[r2SCAN+D3(BJ)] 4Hb-TaSe2 (No. 194), P(Se) center (site 1 of 2), 1 in 24: a = 3.467 Å, length of lattice vector c = 25.03 Å, doped-site bond distance d_avg, averaged over the 3 nearest neighbours = 2.439 Å, change in average atomic volume = -0.567 %
[HSE06] Hg2Mg3ZnSSe5 (Cm): calculated bandgap = 1.87 eV
[GGA-PBEsol] BaPd4Bi2 (No. 136), Sn(Bi) center, 1 in 8: substitutional energy = -0.49 eV
[r²SCAN] InTe (No. 225), Be(In) center, 1 in 16: substitutional energy = 0.92 eV
[HSE06] PdPt3Ge2 (No. 26), Pd(Ge)^0 center (next to 4 Pd and 5 Pt), 24-atom cell, from the pure elements (remark: doubtful: it includes the strain energy of another functional's geometry): formation energy E_f = 2.49 eV
[HSE06] Sc8Ge3BiTe4 (R-3m), neutral Te vacancy (site 2 of 2), 32-atom cell, from the pure elements (remark: doubtful: it includes the strain energy of another functional's geometry): formation energy E_f = 4.05 eV
[r²SCAN] (001)-oriented CaMgIn surface (No. 62), 4.4 Å film: average DOS within approximately ±0.2 eV of the Fermi level = 1.111 states/eV per atom
[HSE06] SiO2 (P6322), Zn substituting for Si, 1 in 12: a = 5.060 Å, length of lattice vector c = 8.755 Å, doped-site bond distance d_avg, averaged over the 4 nearest neighbours = 1.913 Å, change in average atomic volume = 1.592 %